In-Zn-O in the amorphous phase (In:Zn at. ratio 2:1), O atom (neighbours Zn at 1.93 Å (which has 4 O), Zn at 2.07 Å (3 O), In at 2.16 Å (6 O), In at 2.41 Å (6 O); 3.54 Å from the defect) at an O vacancy (charge 0; the missing O was bonded to 1 In and 2 Zn; nearest metals Zn at 1.7 Å, In at 1.8 Å, Zn at 2.4 Å, In at 3.5 Å and In at 3.5 Å), 1 eV broadening, energy scale calibrated to ZnO's measured peak by LAK with a full core hole on r2SCAN geometries (remark: such values missed their lab check; a learned potential made the glass; includes a lasting rearrangement of the glass) -> 5th peak energy in O K-XANES (of 5 peaks) 544.2 eV